cubic boron monoarsenide, V_As center, lowest-energy configuration for each charge state | HSE (remark: the same atoms are lower as another defect; not checked against measurements) | lowest eigenvalue of the elastic dipole tensor in charge state 0 (positive for lattice expansion) -4.8 eV | median of the three elastic dipole tensor eigenvalues for the defect with charge 0 (positive when the crystal tends to expand) -3.6 eV | maximum eigenvalue of the elastic dipole tensor Pij for q = 0 (positive = expansive) 2.2 eV
non-crystalline In–Ga–Zn oxide with [In]:[Ga]:[Zn] = 3:2:1, In atom (bonded to 5 O at 2.09 to 2.23 Å), undefected host, quenched structure no. 1 | r²SCAN (remark: such values missed their lab check, which had only other elements; a learned potential made the glass) | ¹¹⁵In NMR quadrupolar coupling parameter C_Q 285 MHz | quadrupole asymmetry parameter η 0.19
GaN:Y (8.33 cat%), layered hexagonal structure with the layers fixed flat, in-plane cell vectors of the wurtzite phase's (0001) plane scaled by +1% biaxial strain, one special quasi-random Ga₄₄Y₄N₄₈ cell | HSE06 on r2SCAN+rVV10 geometries (remark: this method missed its lab check) | calculated band gap Eg (counting any defect levels) 2.91 eV
free-standing (101) slab of monoclinic (P21/c) Hf₀.₅Zr₀.₅O₂ with 12 cation layers, interleaved Hf and Zr atomic planes, adsorbate-free | r2SCAN+rVV10 (remark: not checked against measurements) | cation Bader charge averaged over cation layer 1 on both sides (layer 1 = outermost) 2.55 e | cation Bader charge averaged over cation layer 2 on both sides (layer 1 = outermost) 2.65 e | cation Bader charge averaged over cation layer 3 on both sides (layer 1 = outermost) 2.66 e | cation Bader charge averaged over cation layer 4 on both sides (layer 1 = outermost) 2.66 e | cation Bader charge averaged over cation layer 5 on both sides (layer 1 = outermost) 2.66 e | cation Bader charge averaged over cation layer 6 on both sides (layer 1 = outermost) 2.66 e
the gas-phase dissociation SiH3(SH)⁺ → SiH3 + SH⁺ | ωB97M-V//ωB97X-D3(BJ) (remark: not checked against measurements) | energy change on dissociation at 0 K 4.49 eV
aqueous deprotonation reaction [In(OH)₂(H₂O)₄]⁺ → [In(OH)₃(H₂O)₃] + H⁺ | PBE0-D3(BJ)/SMD//B3LYP-D4 with no outer waters and a literature proton hydration energy (remark: the same calculation in ωB97M-V/SMD missed its lab check; the method's mean absolute error on like measurements is 4.1 log units) | acid dissociation constant (pKa) at 25 °C 8.6
reaction Al(C2H5)2(dmap)* → Al(C2H5)(dmap)* + C2H5* on Al/Ni-terminated NiAl(110), dmap: 1-dimethylamino-2-propoxide | harmonic transition-state theory on rev-vdW-DF2 (remark: this method missed its lab check on barriers) | base-10 logarithm of the forward reaction rate constant in s⁻¹ at 200 °C 9.3 | base-10 logarithm of the forward reaction rate constant in s⁻¹ at 300 °C 9.9 | base-10 logarithm of the forward reaction rate constant in s⁻¹ at 400 °C 10.3 | log10 of the backward rate constant in site⁻¹ s⁻¹ at 300 °C and unit coverages 9.1 | log10 of the fraction of gas-phase collisions with the surface that lead to reaction at 300 °C 0.0
HN(CH₃)₂* on Si-terminated PtSi(011) (setting with b < a < c) | detailed balance with unit sticking on r2SCAN+rVV10//rev-vdW-DF2 (remark: the same calculation in rev-vdW-DF2 missed its lab check on binding energies) | log10 k_des (s⁻¹) at 200 °C -2.3 | log10 k_des (s⁻¹) at 300 °C 1.0 | log10 k_des (s⁻¹) at 400 °C 3.3
O vacancy in amorphous Ga–Zn–O with a cation ratio Ga:Zn of 1:2, mean value over samples | HSE06 + transition-state theory with r2SCAN prefactors (remark: a learned potential made the glass; not checked against measurements) | log10 defect diffusivity (cm²/s), 100 °C, EF at conduction band minimum, trapping at q = 0 -25.5 | log10 defect diffusivity (cm²/s), 200 °C, EF at conduction band minimum, trapping at q = 0 -20.2 | log10 defect diffusivity (cm²/s), 300 °C, EF at conduction band minimum, trapping at q = 0 -16.7 | log10 defect diffusivity (cm²/s), 400 °C, EF at conduction band minimum, trapping at q = 0 -14.3
loss of O⁺ from gas-phase ReO₂Cl₂⁺ leaving neutral ReOCl₂ | ωB97M-V//ωB97X-D3(BJ) (remark: not checked against measurements) | energy change on dissociation at 0 K 10.18 eV
SiClF₃ on Si-terminated RhSi(011) (MnP prototype, axes b < a < c) | rev-vdW-DF2 (remark: this method missed its lab check on binding energies) | harmonic free energy of adsorption at 10 Pa and 200 °C 0.86 eV | harmonic free energy of adsorption at 10 Pa and 300 °C 1.08 eV | harmonic free energy of adsorption at 10 Pa and 400 °C 1.31 eV
an isolated pair of neutral Mg and Sc atoms, lowest electronic state found, relative to the separate atoms | scalar-relativistic PBE0 (remark: not checked against measurements) | interatomic potential energy U(r) at r = 0.45 Å 813.4 eV | interatomic potential energy U(r) at r = 0.5 Å 596.5 eV | interatomic potential energy U(r) at r = 0.6 Å 343.7 eV | interatomic potential energy U(r) at r = 0.7 Å 216.5 eV | interatomic potential energy U(r) at r = 0.8 Å 146.6 eV | interatomic potential energy U(r) at r = 0.9 Å 102.8 eV
ScAu4 (space group I4/m), r2SCAN structure | r2SCAN with spin–orbit coupling | Sharvin conductance per unit area through the (001) plane 0.405 ×10¹⁵ S/m² | Sharvin conductance per unit area through the (100) plane 0.414 ×10¹⁵ S/m² | Sharvin conductance per unit area through the (110) plane 0.423 ×10¹⁵ S/m² | Sharvin conductance per unit area through the (101) plane 0.432 ×10¹⁵ S/m² | Sharvin conductance per unit area through the (111) plane 0.441 ×10¹⁵ S/m²
cubic gallium(III) arsenide (space group F4̄3m), substitutional Cu on the Ga site at the Ga-core 30° Shockley partial, Burgers vector 1/6⟨112⟩, line along ⟨110⟩, glide plane (111), core structure: glide set, with its core atoms paired along the line, one defect per 16.0 Å of line | dielectric-dependent r2SCAN hybrid on r2SCAN geometries (remark: the same calculation in r2SCAN missed its lab check in Si) | binding energy to the dislocation (positive = attractive) for a mid-gap Fermi level, charge state 0 at the core and -2 in the bulk 0.80 eV
intermediate in the aqueous cleavage of the Ge-Ge bond of GeH(GeH3)(SiH3)-GeH3 (a cluster model of SiGe) by water, 3 further explicit waters, in pure water, direct path with no adduct; at this point: with the bond broken and a new group on the center | B3LYP-D4/C-PCM | d(Ge–Ge) for the bond to the leaving group 4.329 angstrom
body-centered cubic elemental sodium, r2SCAN-relaxed structure | r2SCAN + Boltzmann transport with a constant mean free path (remark: this method missed its lab check) | normal Hall coefficient at 295 K (low field, negative for n-type conduction) -2.35 ×10⁻¹⁰ m³/C